Calculated properties

| Crystal | Symmetry | Case | Theory | Remark | Density of states within about 0.4 eV of the Fermi energy [states/eV per atom] |
|---|---|---|---|---|---|
| rhombohedral Zr3Si3N8 | #166 | - | rSCAN | - | 0.045 |
| hexagonal tantalum molybdenum sulfide (TaMo3S8) | #187 | N_S center (site 1 of 4), 12.5% N | revTPSS | - | 0.071 |
| trigonal intermetallic NiCuAl | #156 | Ni_Al[0] center, 27-atom cell | optB88-vdW | doubtful: the average over energy may be far from the value at the Fermi level itself, and can even change the other way | 0.603 |
| B20 NiSi | P213 | - | PBEsol | - | 0.350 |